PBEsol predicts that AlBN2 (No. 160) (uniaxial strain ∥ [0001]: -0.5%) has an a of 2.849 Å, a cell length c of 13.94 Å, a theoretical density of 3.344 g/cm3, an avg. NN distance rNN of 1.640 Å, a shortest Al–X distance (X in the first shell) of 1.803 Å and a longest Al bond length in the first coordination shell of 1.873 Å.